Simulation summary

Calculations on a surface O atom (bonded to Ga, and to Zr of the adsorbate; 0.3 Å below the adsorbate-free surface's top heavy atom) beside the adsorbed product of the step O-H* + O-Zr(C5H5)(NMe2)2* → (O)2Zr(C5H5)(NMe2)* + HNMe2 (earlier: ZrCp(NMe2)3 binds at O-H and loses NMe2 as HNMe2) on amorphous InGaZnO₄ bearing 6.9 OH groups per square nanometer (adsorbed at a surface density of 0.86 × 10¹⁴ per cm²) with r2SCAN+rVV10 (remark: one small patch, and a learned potential made the glass; the surface is metastable, as it has a lower form; the product may have lower forms) yield a r(O-Ga) of 1.92 Å and a bond length between surface O and adsorbate Zr of 1.88 Å.
With DFT-HSE06, we obtain for near-interfacial oxygen vacancy in the GeO₂/Ge(111) system (2-coordinated site (all Ge) in amorphous GeO₂, 3.0 Å away from interface 1) (remark: one site in one model; this method missed its lab check) a 73Ge isotropic hyperfine interaction at the main spin-bearing atom, charge state +1 of -564.1 MHz.
Calculations on interstitial ruthenium in sapphire (alumina) (charge +1, spin 1/2, about Ci symmetry, nucleus: Al with 6 O at 1.84 to 2.05 Å, 2.84 Å from the atom with the most spin, mean of 2 alike) with DFT-HSE06 yield a ²⁷Al quadrupolar coupling constant of -1.95 MHz, a η_EFG of 0.66, a N↑ − N↓ in the atom's Voronoi cell of -0.001 electrons and a site-projected net spin of p character (PAW sphere) of -0.001 electrons.
Calculations on the reaction Si-N + H2S → Si-SH + H-N of one molecule with one Si-N bond in SiOCN (amorphous, 11 at% H, model formula Si₄₀O₄₀N₁₈C₁₀H₁₄) (at one 1.74 Å bond picked for a low transition state, with the attacked Si bonded to 1 O, 1 N and 2 C, and the leaving N to 1 H and 2 Si at angles of 113° and 121° to the bond) with transition-state theory on r2SCAN+rVV10 (remark: not checked against measurements; the glass is a bond-switching model; may be several orders of magnitude too high; rough, as the saddle's unstable mode wasn't resolved; the attacked bond doesn't fully break; no tunnelling or back reaction) yield a log₁₀ k (k in s⁻¹, from the reactant complex, 25 °C) of -0.6 and a log10 of the reaction rate per bond in s⁻¹ at 25 °C, in equilibrium with the gas at 1 bar of -2.0.
Calculations on the fcc copper Σ9 (114)[11̄0] symmetric tilt grain boundary (loaded normal to the GB at 0 K, lateral dimensions fixed, 54-site bicrystal, minimum width 2.5 Å, GB spacing 12 Å, 450 eV cutoff, strain relative to the clean bicrystal length, tension positive) with DFT-r2SCAN (remark: a lower structure of the boundary may exist; the cell's two boundaries interact; not fully relaxed) yield a σnn(ε = 15.75%) of 10.7 GPa, a σnn(ε = 16.5%) of 11.0 GPa and a σnn(ε = 18%) of 10.8 GPa.
Calculations on an O atom (bonded to 2 Ga; to 1 In and 2 Ga without the defect; 2.03 Å from the defect) at an O vacancy (charge +2; the missing O was bonded to 1 In and 2 Ga; nearest metals Ga at 2.1 Å, Ga at 2.3 Å, In at 2.4 Å, Ga at 3.1 Å and Ga at 3.2 Å) in a-InGaO (In:Ga = 1:5) with HSE06 on r2SCAN geometries (remark: such values missed their lab check; a learned potential made the glass; includes a lasting rearrangement of the glass) yield an oxygen-17 quadrupolar coupling C_Q of 4.27 MHz.
Calculations on an O atom (bonded to 3 In and 1 Zn; 3.63 Å from the defect) at an O vacancy holding two H (charge +2; as one H on metal and a hydroxyl; the missing O was bonded to 2 In and 1 Ga; nearest metals Ga at 1.8 Å, In at 2.0 Å, In at 2.3 Å, In at 3.2 Å and In at 3.5 Å) in a-InGaZnO (In:Ga:Zn = 10:1:1) with DFT-r2SCAN (remark: such values missed their lab check; a learned potential made the glass) yield an oxygen-17 quadrupolar coupling C_Q of -4.18 MHz and a quadrupolar asymmetry of 0.41.
With ωB97M-V/C-PCM//B3LYP-D4, we obtain for the Si-Si bond of the SiGe cluster model SiF₃-Si(SiH₃)₂GeH₃ undergoing oxidation by peroxyacetic acid in aqueous solution (3 extra explicit H2O, [etchant] = 1 M, multistep oxidation pathway) (remark: this method missed its lab check; the change with temperature is unreliable) a log10 k (Eyring, per bond, k in s⁻¹, 80 °C, 1 M etchant) of 3.3.
With r2SCAN ΔSCF on r2SCAN+rVV10 geometries, we obtain for a C atom (in CH3; bonded to 3 H, and to Pt of the surface) of the adsorbed product of the step OMe* → O* + CH3* (earlier: OMe is adsorbed alone) on bare Pt(111) slab (adsorbed at a surface density of 0.94 × 10¹⁴ per cm²) (remark: not checked against measurements; the program warned about the relaxation's electronic state; the product may have lower forms) a core-level C 1s binding-energy shift (relative to C bonded to 3 H and O in gaseous MeOH, after adding the adsorbate-free surface's work function) of -3.73 eV, an initial-state part of the C 1s shift (relative to C bonded to 3 H and O in gaseous MeOH, after adding the adsorbate-free surface's work function) of 0.14 eV and a final-state (screening) part of the C 1s shift (relative to C bonded to 3 H and O in gaseous MeOH, after adding the adsorbate-free surface's work function) of -3.87 eV.
With DFT-HSE06, we obtain for a pair made of an aluminum-for-silicon substitution and a silicon-on-hafnium antisite defect in hafnon (hafnium silicate) (charge -2, spin 1/2, about C1 symmetry, nucleus: O with 1 Si at 1.67 Å, 1 Al at 1.75 Å and 1 Hf at 2.22 Å, 1.67 Å from the atom with the most spin) an oxygen-17 hyperfine interaction tensor eigenvalue closest to zero of -47.6 MHz, a ¹⁷O A-tensor eigenvalue of intermediate magnitude of -48.2 MHz, a largest-magnitude principal value of the ¹⁷O hyperfine tensor of -73.9 MHz and an A_iso^core(¹⁷O) of 5.90 MHz.
Calculations on a pair made of a silicon-for-boron substitution and a nitrogen monovacancy in h-boron nitride (space group P6₃/mmc, hexagonal) (at the measured lattice, charge +2, atom: B with 2 N at 1.39 to 1.40 Å, 1.5 Å from the defect) with HSE06 ΔSCF on r2SCAN geometries (remark: such values missed their lab check, which had only other elements) yield a change in boron 1s binding energy from its perfect-crystal value of 2.69 eV.
Calculations on Al on Zr's site next to N on O's site in monoclinic ZrO2 (space group P21/c) (charge +3, at a 3-fold site of O, C1 symmetry, local vibrational mode: the 2nd highest of 2, an asymmetric O-N-O stretch) with DFT-r2SCAN (remark: its lab check passed, but had no case like this) yield a harmonic wavenumber shift Δν for ¹⁵N-for-¹⁴N substitution at the defect's nitrogen atom of -20.3 cm⁻¹ and a ¹⁶O → ¹⁸O isotope shift of the harmonic frequency for an O atom 1.36 Å from the defect N atom of -14.5 cm⁻¹.
Calculations on a surface Si atom (bonded to 3 O, and to N of the adsorbate; 1.5 Å below the adsorbate-free surface's top heavy atom) beside reacted atomic N (turned into CH3N (with CH3 from the slab, on Si)) on a-SiO₂ with CH₃ bonded to surface Si at 4.1 groups/nm² (adsorbed at a surface density of 0.69 × 10¹⁴ per cm²) with PBEsol ΔSCF on r2SCAN+rVV10 geometries (remark: its lab check passed, but had no case like this; one small patch, and a learned potential made the glass; other products may be lower) yield a binding energy Eb of the silicon 2p3/2 level with respect to the vacuum level of the surface without adsorbates (calibrated to one measured line) of 107.48 eV and an EB(Si 2p3/2) − EB(substrate Si 2p3/2) of -0.35 eV.
With detailed balance with unit sticking on optB88-vdW//rev-vdW-DF2, we obtain for Rh(100) with adsorbed BHF₂ (remark: the same calculation in rev-vdW-DF2 missed its lab check on binding energies; some starts fell apart, so it may be short-lived) a log₁₀ of the desorption rate coefficient in s⁻¹ at 200 °C of 13.3, a log₁₀ of the desorption rate coefficient in s⁻¹ at 300 °C of 13.3 and a log₁₀ of the desorption rate coefficient in s⁻¹ at 400 °C of 13.4.
With optB86b-vdW on r2SCAN geometries, we obtain for antimony diffusion by exchange with a vacancy in tetragonal tungsten disilicide (space group I4/mmm, tetragonal) (Si-site species + V_Si pair, chemical-potential range cut off by elemental precipitation or spontaneous vacancies, stability against other compounds not imposed) (remark: the same calculation in r2SCAN missed its lab check; may not be converged with the cell's size; diffusion in real samples may be far faster) an activation energy for diffusion including vacancy formation in the tungsten-rich limit of 1.45 eV and an activation energy for diffusion including vacancy formation in the silicon-rich limit of 1.91 eV.
With RPBE//rev-vdW-DF2, we obtain for the elementary step CH₃CHCH₂* → CH₂CHCH₂* + H* on CO-covered Ir(211) with 7.3 preadsorbed CO per nm² (lateral cell area: 1.09 nm²) (remark: the layer has a lower arrangement that the search missed; the barrier may be too high, as the path starts above the reactants' lowest state; the layer rearranges into a higher form than its reference, and a lower one may exist) a ΔEa,app (covered − clean), with gas-phase reference states of 1.37 eV.
Calculations on gaseous IrCl4 (name: iridium tetrachloride) with G0W0@ωB97X-D3(BJ)//ωB97X-D3(BJ) (remark: not checked against measurements) yield a binding energy of the occupied level numbered 13 from the HOMO, degenerate sets counted once of 14.6 eV, a binding energy of the occupied level numbered 14 from the HOMO, degenerate sets counted once of 14.7 eV, a binding energy of the occupied level numbered 15 from the HOMO, degenerate sets counted once of 15.6 eV, a binding energy of the occupied level numbered 16 from the HOMO, degenerate sets counted once of 15.6 eV, a binding energy of the occupied level numbered 17 from the HOMO, degenerate sets counted once of 16.0 eV and a binding energy of the occupied level numbered 18 from the HOMO, degenerate sets counted once of 16.0 eV.
With r2SCAN on HSE06 geometries, we obtain for a pair made of a gallium-on-arsenic antisite defect and a gallium-on-arsenic antisite defect in cubic gallium arsenide (charge 0, spin 1, about Cs symmetry, nucleus: Ga with 4 As at 2.45 to 2.47 Å, 6.13 Å from the atom with the most spin) (remark: the ground state is unsure; the isotropic part lacks core polarization; in a test radical the isotropic part was over 25% off the all-electron value) a gallium-69 contact hyperfine constant of 27.2 MHz and a b(⁶⁹Ga) (axial hf term, A∥ = a + 2b) of 6.44 MHz.
With RPBE on r2SCAN geometries, we obtain for the recoil ejection of Zn from the surface of rearranged form of fluorinated wurtzite ZnO(10-10), with F (outward normal recoil of Zn (4 Zn-F, 1 Zn-O surface bonds, depth 1.34 Å below the top atom), cell area 1.34 nm², 0 K) (remark: not checked against measurements) an unrelaxed binding energy of Zn (cost of removal as a neutral atom, all atoms fixed) of 6.78 eV.
With ωB97M-V//ωB97X-D3(BJ), we obtain for the protonolysis reaction Ti(CH₃O)F₃(g) + CH₃OH(g) → Ti(CH₃O)₂F₂(g) + HF(g) (remark: this method missed its lab check on activation energies; the saddle lies below the separated products) an enthalpy of activation at 298 K (singlet pathway, from separated reactants) of 18.3 kJ mol⁻¹.
With r2SCAN with semicore states, we obtain for an In atom (bonded to 5 O at 2.05 to 2.41 Å) in a-InGaZnO (In:Ga:Zn = 2:3:1) (defect-free, melt-quenched sample 5) (remark: such values missed their lab check, which had only other elements; a learned potential made the glass) a ¹¹⁵In NMR quadrupolar coupling parameter C_Q of -215 MHz.
Calculations on the reaction Al(EtCp)I* → Al(EtCp)* + I* on Al-terminated Ni2Al3(10-11) with rev-vdW-DF2 (remark: this method puts whole depositions too far uphill) yield an energy change of the surface reaction, each species adsorbed on its own of -0.28 eV.
Calculations on the reaction Ni(tmeda)* → Ni(CH3N(CH2)CH2CH2N(CH3)CH3)* + H* on Al-terminated NiAl(100) (tmeda: tetramethylethylenediamine) with rev-vdW-DF2 (remark: the barrier may be too low, as DFT didn't follow the whole path) yield a C-H separation at the saddle point for the dissociating bond of 1.52 Å, an absolute value of the transition-state imaginary frequency, frozen slab of 1375 cm⁻¹, a Bader charge on the adsorbate in the transition state (net) of -2.22 e and a zero-point energy contribution to the forward activation barrier of -0.23 eV.
With DFT-r2SCAN, we obtain for an O vacancy with added NH near the interface of SiO2 on the polar faces of 4H-SiC (0.7 Å into the amorphous SiO2 from interface 2, the C face, (000-1), of 4H-SiC against SiO2) (remark: one site in one model; the defect moves or rebonds away from this site; its rebonding leaves an atom further out short of a bond; not checked against measurements) a BE relative to a free NH radical (positive = bound), charge state -2 initial and final of 4.82 eV.